{"formula": "clean (001)-oriented C54 TiSi₂ surface", "case": "B atom (bonded to 3 F, and to Si of the surface) of intact adsorbed BF3, 0.64 nm⁻² coverage", "xc": "r2SCAN+rVV10", "remark": "the thin slab distorts; the surface is metastable, as it has a lower form", "minimum B–F bond length [Å]": 1.35, "largest bonded B–F distance [Å]": 1.49, "B(adsorbate)-Si(surface) bond distance [Å]": 2.06, "vertical distance above the highest heavy atom of the adsorbate-free surface [Å]": 1.9}
{"formula": "α-quartz SiO2(0001) with 9.7 geminal silanols per nm²", "case": "B atom (bonded to 3 F, and to O of the surface) of intact adsorbed BF3, coverage 0.70 per nm²", "xc": "r2SCAN+rVV10", "minimum B–F bond length [Å]": 1.34, "largest bonded B–F distance [Å]": 1.39, "B(adsorbate)-O(surface) bond distance [Å]": 1.62, "vertical distance above the highest heavy atom of the adsorbate-free surface [Å]": 1.4}